According to r²SCAN+rVV10, InAsS4 (space group I-4) has a density of 3.48 g/cm³, an energy above competing phases of 84 meV/atom and a cohesive energy of 3.31 eV/atom.
According to r²SCAN, a (001)-oriented LuHfTaO6 surface (space group P21/c) has a semilocal electron affinity of 2.66 eV and a semilocal ionisation energy of 7.59 eV.
According to r²SCAN, Cs3BSe3 (space group R-3c) has a shear modulus of 6 GPa and a Young's modulus of 15 GPa.
At the HSE06 level, ZrRu3C (space group Pm-3m) shows an energy of formation of -0.52 eV/atom.
At the r²SCAN+rVV10 level, Ba3AlHO4 (space group Pnma) shows a net moment of 0.00 μB/atom.
According to r²SCAN, a (100)-oriented Mg16Sb8N23F surface (space group P1) (remark: may be polar) has a surface energy of 1.37 J/m2.
According to r²SCAN, a (100)-oriented SrLaScHfO6 surface (space group Pc) has a surface energy of 1.35 J/m2.
According to PBEsol, YScSn (space group I4/mmm) (remark: the magnetic order is undecided) has a largest atomic moment of 0.10 μB, a magnetisation of 0.04 T, a size of the spin polarisation at Fermi level of 15 % and a lead of parallel spins over the best other order of 1 meV per magnetic atom.
At the r²SCAN+U level, La2WO6 (space group P321) shows a density of 6.95 g/cm³ and an energy above competing phases of 17 meV/atom.
According to r²SCAN, Pt5Si3 (space group Pbam) has a net moment of 0.00 μB/atom.
According to r²SCAN+rVV10, a (10-14)-oriented Ba2CaB2N4 surface (space group R-3m) (remark: may be polar) has a surface energy of 1.10 J/m2.
According to RPBE, a (101)-oriented ScPt4Zn11 surface (space group P4/mmm) (slab: large) (remark: relaxed again to a volume 8% larger than its try's) has an adsorption energy of C by RPBE of 3.00 eV, an adsorption energy of O by RPBE of -1.35 eV and an adsorption energy of C less that of O by RPBE of 4.35 eV.
According to r²SCAN, the (111) surface of TcFeAl2 (space group Fm-3m) has a work function of 4.29 eV.
At the r²SCAN+rVV10 level, Ba2MnNi2 (space group P-3m1) shows a volume of 28.8 Å³/atom.
At the r²SCAN level, the (001) surface of Mg13Zn7Sb4O28F4 (space group I-42m) shows a surface energy of 1.11 J/m2.
According to HSE06, Cd6TiO8 (space group Fm-3m) has an energy of formation of -1.45 eV/atom.